[r2SCAN meta-GGA] TaNi₃Ga₂ (space group P4/mmm): ρ_calc = 10.89 g/cm³, average distance from each atom to its closest neighbor = 2.495 Å, a = 2.861 Å, cell parameter along the c axis = 9.244 Å, average distance from Ga to its 8 nearest neighbors = 2.469 Å
[HISS] B2 NiMn: magnetic moment = 2.5 μ_B/atom
[DFT (PBEsol)] TaNbPt (space group Fmmm): D(E) averaged from about 0.4 eV below to about 0.4 eV above E_F = 0.831 states/eV per atom
[MGGAC] Zr8Rh2FeNi (space group P4212), 2 + 2 superlattice: theoretical VBM–CBM gap = 0.0 eV
[RPA@r²SCAN] PdCu₃ (space group I4/mmm): formation energy = -0.1 eV/atom
[MACE-MPA-0 (machine-learned potential)] VFe₂NiPt (space group P2/m), 1/1 superlattice: formation energy = -0.2 eV/atom
[DFT (PBEsol)] MgZnC (space group P3m1), 3/3 superlattice: m_e* = 0.05 m_e
[DFT (PBEsol)] FePd₂Cu (space group P4/mmm): D(E) averaged from about 0.4 eV below to about 0.4 eV above E_F = 0.721 states/eV per atom, spin polarization P close to the Fermi level = -43.82 %, maximum local spin moment = 2.935 μ_B, MAE (positive for easy axis) = 0.024 meV/atom, uniaxial magnetocrystalline anisotropy constant K_u (positive for easy axis) = 0.292 MJ/m³, orbital moment of the most magnetic element = 0.069 μ_B
[PET-MAD-S 1.6 (machine-learned potential)] Ca₂Mg₂TaNbN₆ (space group C2), 1/1 superlattice: Debye temperature (elastic) = 488.8 K
[DFT-LDA] ordered PdAl₀.₅Ga₀.₅ (space group P4/mmm), 3/3 superlattice: formation energy = -0.8 eV/atom
[DFT (PBEsol)] Ca₂Ni₃CuSiGe (space group P3m1), 1/1 superlattice: elastic stiffness constant C33 = 110.7 GPa, elastic stiffness constant C44 = 22.00 GPa, max. Γ phonon freq. (computed cell) = 361.9 cm-1, Poisson's ratio (Voigt–Reuss–Hill average) = 0.271, polycrystalline longitudinal sound velocity = 5.220 km s⁻¹, polycrystalline shear wave velocity = 2.926 km s⁻¹
[r2SCAN meta-GGA] Pt₂Cu₃Au₃ (space group P2/c), 2/2 superlattice: formation energy = -0.1 eV/atom
[r2SCAN meta-GGA] Ba₂AgAuIn (space group Pmmm), 1/1 superlattice: V/N = 31 Å³ per atom
[DFT (PBEsol)] CsZnP (space group P6₃/mmc) (remark: doubtful): static dielectric constant = 14
[DFT (PBEsol)] TaNbAsP (space group Cm), 1/1 superlattice: formation energy = -0.9 eV/atom
[r2SCAN meta-GGA] LaCoInGaBi (space group Pmmm), 1/1 superlattice: formation energy = -0.4 eV/atom